At the DFT (r2SCAN) level, the (211) surface of TaW3 (Fm-3m) shows a work function of 4.18 eV.